Simulation summary

BaZn$_{2}$InSn(100) surface (P4/nmm), 9.3 Å thin film by v2-sregTM (remark: doubtful) -> density of states within about 0.2 eV of the Fermi level 0.404 states/eV per atom
Sr$_{2}$Ni$_{3}$(11$\bar{2}$0) surface (P$\bar{3}$m1), 8.1 Å thin film by HSE06 -> density of states within about 0.2 eV of the Fermi level 0.579 states/eV per atom
Pt2In3 (P-3m1), (10-10) surface, 11.8 Å film by r²SCAN -> density of states within about 0.2 eV of the Fermi level 0.353 states/eV per atom
Ni$_{2}$MnGa(100) surface (I4/mmm), 7.5 Å thin film by r²SCAN -> density of states within about 0.2 eV of the Fermi level 0.562 states/eV per atom, spin polarisation near the Fermi level -21.09 %, largest spin moment on one atom 4.100 μB